First-principles data

With HSE06 on r²SCAN geometries, we obtain for a Zn atom (bonded to 4 O at 1.89 to 2.16 Å) in low-density amorphous InGaZnO4 (5.53 g/cm³) (quenched structure 4, no defects) (remark: such values missed their lab check; a learned potential made the glass) a quadrupole coupling C_Q of ⁶⁷Zn of 39.4 MHz.